First-principles data

Compound, Case, Theory, Remark, Result
SiOH(ads) → OH(ads) + Si(ads) on the Ru(10-11) surface, -, rev-vdW-DF2, not checked against measurements, "energy change of the surface reaction, each species adsorbed on its own 0.40 eV"
c-[CCCHCHCHCH]* → CCHCHCHCHC* on Mo(110), -, RPBE//rev-vdW-DF2, not checked against measurements, "energy change of the surface reaction, each species adsorbed on its own -0.07 eV"
reaction Al(C2H5)2(Cp)* → Al(C2H5)(Cp)* + C2H5* on Al/Co-terminated CoAl(110), -, rev-vdW-DF2, this method puts whole depositions too far uphill, "energy change of the surface reaction, each species adsorbed on its own -0.33 eV"
reaction Ti(N(CH3)2)3(Cp)* → Ti(N(CH3)2)3* + (Cp)* on Si-terminated TiSi(210) (axes b < c < a), -, rev-vdW-DF2, this method puts whole depositions too far uphill, "energy change of the surface reaction, each species adsorbed on its own -1.64 eV"
the reaction Ti(NH)Cl4* → Ti(HCl)NCl3* on N/Ti-terminated TiN(100), -, RPBE//rev-vdW-DF2, this method puts whole depositions too far uphill, "energy change of the surface reaction, each species adsorbed on its own 1.32 eV"
reaction RhO(Cp)* → Rh(Cp)* + O* on Rh(211), -, r²SCAN+rVV10//rev-vdW-DF2, this method puts whole depositions too far uphill; a bond is so stretched that an adsorbate may be little more than its pieces; the slab's lower magnetic state isn't used, "energy change of the surface reaction, each species adsorbed on its own 0.04 eV"
standard-density a-SiO2 network prepared by the bond-switch technique, "reaction Si-O + H2O → Si-OH + H-O of one molecule with one Si-O bond, scissile bond of 1.64 Å chosen to give a low-energy product, attacked Si center 4-fold coordinated by O, departing O 2-fold by Si with a bond angle of 143°", r²SCAN on r²SCAN+rVV10 geometries, the same calculation in r2SCAN+rVV10 missed its lab check on reaction energies; the glass is a bond-switching model, ΔE_r with respect to the isolated gas molecule and the empty glass host (exothermic if < 0) -0.78 eV
"a-Si2N2O with NH2, OH and NH surface densities of 1.7, 3.4 and 3.4 nm⁻²", "reaction N-H* + PH3 → N-PH2* + H2, 1.18 nm² supercell", rev-vdW-DF2//r²SCAN+rVV10, not checked against measurements; its edge-sharing tetrahedra may be unusually reactive; one patch of a glass that a learned potential made; the slab has a lower form, "reaction energy from the separated reactants to the adsorbed products 0.21 eV; reaction energy to the fully separated products, referenced to the separated reactants 0.26 eV; reaction energy for desorption of the gaseous product 0.05 eV"
amorphous Si3N4 surface with 4.3 NH2 nm⁻² and 4.3 NH nm⁻², "reaction [C2H3O2]* + Hf(NMe2)4 → NMe2* + [C2H3O2]Hf(NMe2)3 (Hf(NMe2)4 = tetrakis(dimethylamido)hafnium) at a full inhibitor layer of acetic acid (bound by AcOH + NH2* → C2H3O2* + NH3; 4.3 per nm²), less one molecule per cell,, 1.16 nm² supercell", optB88-vdW//r²SCAN+rVV10, not checked against measurements; its edge-sharing tetrahedra may be unusually reactive; one patch of a glass that a learned potential made; the slab has a lower form, reaction energy from the separated reactants to the adsorbed products -1.91 eV
*CHNH → *CNH + *H on the Al/Ni-terminated NiAl(110) facet, -, optB88-vdW//rev-vdW-DF2, not checked against measurements, "energy change of the surface reaction, each species adsorbed on its own 0.29 eV"
"GaAs(110), with one OH on each top Ga and one H on each top As", "etch step *Ga + *AsH2 + HCl(g) → *Ga-Cl + AsH3(g) (HCl turning AsH2 into AsH3; once the site has reacted with 1 HCl), 1.35 nm² surface cell", HSE06-D3(BJ)//r²SCAN+rVV10, "not checked against measurements; a surface atom is also pulled from its site; the surface is metastable, as it has a lower form", "energy of the separated products relative to the separated reactants 0.41 eV; reaction energy from the separated reactants to the adsorbed products, before desorption 0.15 eV"
amorphous HfSiO4, "reaction Hf-O + H2O → Hf-OH + H-O of one molecule with one Hf-O bond, at one 2.01 Å bond picked for a low transition state, with the attacked Hf bonded to 6 O, and the leaving O to 1 Si and 1 Hf at an angle of 103° to the bond", r²SCAN+rVV10, this method missed its lab check on reaction energies; a learned potential made the glass; other bonds change too; the search is unsure in glasses with a metal; the attacked bond doesn't fully break, ΔE_r with respect to the isolated gas molecule and the empty glass host (exothermic if < 0) -1.49 eV